Simulation summary

Formula	Method	Remark	Result
gas-phase reaction NHCl2 → NCl2 + H	ωB97M-V//PBE0-D3(BJ)	not checked against measurements	bond dissociation enthalpy at 298 K 335.8 kJ/mol; Gibbs energy of reaction at 298 K and 1 bar 303 kJ/mol; Gibbs energy of reaction at 500 K and 1 bar 279 kJ/mol; Gibbs energy of reaction at 700 K and 1 bar 255 kJ/mol
gas-phase reaction Ti(CF3)(NMe2)3 → Ti(CF3)(NMe2)2 + NMe2	PBE0-D3(BJ)	not checked against measurements; a species has a lower, rearranged form	bond dissociation enthalpy at 298 K 339.5 kJ/mol; reaction entropy at 298 K and 1 bar 227 J/(mol K)
the gas-phase reaction LaCp2Br → LaCp2 + Br	ωB97M(2)//PBE0-D3(BJ)	not checked against measurements	bond dissociation enthalpy at 298 K 465.1 kJ/mol
the gas-phase reaction ZrF4(NH2Me) → ZrF4 + MeNH2	r2SCAN-D4//PBE0-D3(BJ)	not checked against measurements	bond dissociation enthalpy at 298 K 102.1 kJ/mol
gas-phase reaction Hf(nBu)Cl3 → HfCl3 + nBu	r2SCAN-D4//PBE0-D3(BJ)	not checked against measurements	bond dissociation enthalpy at 298 K 286.8 kJ/mol
the gas-phase reaction Mo(NMe2)4 → Mo(NMe2)3 + NMe2	CCSD(T)//PBE0-D3(BJ)	not checked against measurements	bond dissociation enthalpy at 298 K 302.1 kJ/mol
gas-phase reaction CoI3 → CoI2 + I	ωB97M-V//PBE0-D3(BJ)	spin-contaminated; a ground state's spin is unsure; spin-orbit coupling is treated only roughly; the program warned about an electronic state	bond dissociation enthalpy at 298 K 69.0 kJ/mol; Gibbs energy of reaction at 298 K and 1 bar 38 kJ/mol; Gibbs energy of reaction at 500 K and 1 bar 16 kJ/mol; Gibbs energy of reaction at 700 K and 1 bar -6 kJ/mol
gas-phase reaction SiH2(OMe2) → SiH2 + Me2O	r2SCAN-D4//PBE0-D3(BJ)	not checked against measurements	bond dissociation enthalpy at 298 K 90.9 kJ/mol